Calculated properties

BaCa(O2)2 in P-1 / DFT-r2SCAN / hole mass m_h at 5 degrees from [11−1] 0.94 m₀ / hole mass m_h at 5 degrees from [111] 1.4 m₀ / hole mass m_h at 6 degrees from [1−10] 18 m₀
BaCoIn4 in Pmma / DFT-r2SCAN / avg. Bader vol. (Ba) 28.7 Å3 / avg. Bader vol. (Co) 17.1 Å3 / avg. Bader vol. (In) 26.5 Å3